DFT results

RPBE predicts that atomic fluorine adsorbed on the clean (111) facet of Ag (coverage of 0.87 nm⁻²) has a shortest F_ads–Ag_surf bond distance of 2.37 Å.